Formula	Symmetry	Case	Functional	Remark	Result
Al₅Mn₂	P4/mbm, No. 127	(100) face, 8.8 Å thick	DFT (PBEsol)	-	density of states within about 0.2 eV of the Fermi level 0.571 states/eV per atom; spin polarisation near the Fermi level -26.38 %; largest spin moment on one atom 2.836 μB
Al₂GaCo₂	P3m1, No. 156	(11-20) face, 4.0 Å thick	DFT (PBE)	-	density of states within about 0.2 eV of the Fermi level 1.077 states/eV per atom
TiCrH	Amm2	(010) surface, 4.8 Å film	PW91	doubtful	density of states within about 0.2 eV of the Fermi level 0.922 states/eV per atom
α-molybdenum disilicide	I4/mmm, No. 139	(001) face, 3.9 Å thick	WC	-	density of states within about 0.2 eV of the Fermi level 1.145 states/eV per atom